First-principles data

orthorhombic Zr4SiC (space group Imma, orthorhombic), biaxially strained by -0.8% in the (001) plane; GGA-PBEsol; average volume per atom: 19 A^3/atom
tetragonal Ir2RhNiAl4 (space group P4mm, tetragonal); GGA-PBE; average volume per atom: 13 A^3/atom